First-principles data

## Ca₂SF₂ (space group #139)
DFT-r2SCAN results
ρ_calc: 3.016 g/cm^3
mean NN distance: 2.459 angstrom
S–neighbour distance averaged over the 20 closest atoms: 3.394 angstrom